Simulation summary

[rev-vdW-DF2] MoOF2* on Mo(110) (remark: some starts fell apart, so it may be short-lived): shortest Mo(adsorbate)–Mo(surface) bond length = 2.51 angstrom, minimum bond length from adsorbed-species fluorine to surface molybdenum = 2.25 angstrom, minimum bond length from adsorbed-species oxygen to surface molybdenum = 2.09 angstrom, length of the longest Mo-F bond within the adsorbed species = 1.98 angstrom, adsorbate Mo–O bond length = 2.08 angstrom